OsSi7 (R-3)
functional: r²SCAN
bulk modulus: 141 GPa

Zn2Ni3O8 (C2/m)
functional: r²SCAN+U
bulk modulus: 172 GPa

Ga7N6 (P3m1)
functional: r²SCAN
bulk modulus: 171 GPa

Li3Ag5Si4P8 (P2)
functional: r²SCAN
bulk modulus: 78 GPa